## hexagonal YbPt5 [#191]
LAK results
remark: doubtful: it includes the strain energy of another functional's geometry
energy of formation: -0.68 eV/atom

## rhombohedral MgCd2Zn2Se5 [#160], (11-20) face, slab thickness = 8.3 Å
r²SCAN results
electron affinity: 3.87 eV

## tetragonal ScNi2Ge3 [#139], (001) face, slab thickness = 11.9 Å
PET-OMat-S (machine-learned potential) results
surface energy: 1.06 J/m2

## tetragonal Co2CrS4 [#111]
rVV10 results
density of states within about 0.4 eV of the Fermi level: 0.742 states/eV per atom
spin polarisation near the Fermi level: 18.88 %
shear modulus (Hill average): 15.49 GPa
Young's modulus (Hill average): 40.75 GPa
elastic constant C11: 126.6 GPa
elastic constant C12: 16.00 GPa

## NiCu2Al [I-4m2], (100) surface, 7.2 Å film
GGA-PBEsol results
work function: 4.63 eV

## trigonal HgZn2S2Te [#156], Sb_Te defect (next to 4 Zn), 1 out of 8
mBEEF results
remark: doubtful: it includes the strain energy of another functional's geometry
substitution energy: 1.40 eV

## tetragonal Ti3CN2 [#129], (100) face, slab thickness = 9.0 Å
GGA-PBEsol results
density of states within about 0.2 eV of the Fermi level: 0.408 states/eV per atom

## trigonal Sc3Au2Cu [#164]
HSE results
remark: doubtful: it includes the strain energy of another functional's geometry
energy of formation: -0.67 eV/atom

## Ag4Al5 [I4/mmm], (100) surface, 4.3 Å film
r²SCAN results
mean distance to the nearest neighbour: 2.721 Å
distance between the film's outermost nuclei: 2.802 Å
shortest distance between two atoms: 2.704 Å

## Sc2Ni6Si [P-3m1]
HSE results
remark: doubtful: it includes the strain energy of another functional's geometry
energy of formation: -0.51 eV/atom

## cubic K3ReH6 [#225], (110) face, slab thickness = 6.0 Å
optB88-vdW results
work function: 1.87 eV

## NbOBr2 [P-1], sheet, 2 layers
DFT-LDA results
electron affinity: 5.07 eV

## Ta2Nb2Ru [I4/mmm], (110) surface, 9.0 Å film
HSE results
calculated band gap: 0.00 eV

## hexagonal LaV6Sn6 [#191], Sb_Sn defect (site 1 of 3), 1 out of 18
HSE results
density of states within about 0.4 eV of the Fermi level: 0.378 states/eV per atom

## orthorhombic LaPTe [#62], (010) face, slab thickness = 6.0 Å
HSE results
remark: doubtful: it includes the strain energy of another functional's geometry
surface energy: 0.95 J/m2

## orthorhombic MgYRh [#62], (010) face, slab thickness = 8.1 Å
TM results
work function: 3.44 eV

## tetragonal Ca2Ir4ZnP3 [#115], neutral Zn_P defect (5-fold site), simulation box of 30 atoms
r²SCAN results
density of states within about 0.4 eV of the Fermi level: 0.339 states/eV per atom

## tetragonal Pd2Au2Al [#139], (001) face, slab thickness = 9.0 Å
HSE results
remark: doubtful: it includes the strain energy of another functional's geometry
surface energy: 0.91 J/m2

## trigonal InAlBP3 [#156], (11-20) face, slab thickness = 7.4 Å
GGA-PBEsol results
surface energy: 0.47 J/m2

## LaCuS2 [P3m1], (11-20) surface, 10.1 Å film
HSE12 results
calculated band gap: 2.80 eV

## tetragonal Nb2Co2SiGe [#115]
r²SCAN results
elastic Debye temperature: 523.6 K

## triclinic Rb2TeSeS4 [#1]
HSE results
volume: 32.6 Å³/atom

## trigonal In4Ga4P3As5 [#156], neutral In_As defect (site 3 of 5), simulation box of 48 atoms
r2SCAN+D3(BJ)-ATM results
calculated gap between filled and empty levels: 0.000 eV

## 1T-PdSe2 [#164], 2D form, thickness 1 layer
HSEsol results
calculated smallest direct gap: 1.577 eV

## Ga2NAs [Pm], neutral As vacancy (site 3 of 3), 24-atom cell, from the pure elements
MACE-MPA-0 (machine-learned potential) results
defect formation energy: 1.41 eV

## SbVS4 [C2/m]
HSE06+D3(BJ) results
remark: doubtful: it includes the strain energy of another functional's geometry
energy of formation: -0.76 eV/atom

## Rh2Pt5 [C2/m]
PET-MAD-S 1.6 (machine-learned potential) results
volume: 14.9 Å³/atom

## tetragonal Rh8Sn [#139], (001) face, slab thickness = 5.8 Å
r2SCAN+D3(BJ) results
work function: 4.92 eV

## Mg3Sc9O2 [P-3m1], Ni substituting for Mg (site 1 of 2), 1 in 6
GGA-PBEsol results
substitution energy: 0.00 eV

## Mo3Co2N [P4132], neutral N vacancy, 24-atom cell
GGA-PBEsol results
density of states within about 0.4 eV of the Fermi level: 1.045 states/eV per atom
spin polarisation near the Fermi level: -25.32 %
net spin moment of the cell: 6.824 μB
largest spin moment on one atom: 1.019 μB

## orthorhombic LaAg2Al2 [#67], Au_Ag defect (4-fold site), 1 out of 12
r²SCAN results
lattice constant a: 6.293 Å
lattice constant b: 6.333 Å
lattice constant c: 10.70 Å
mean distance from the doped site to its 4 nearest neighbours: 2.583 Å
change in volume per atom: -0.188 %

## hexagonal Ba3Ga5 [#194]
r²SCAN results
lattice constant a: 5.988 Å
lattice constant c: 14.18 Å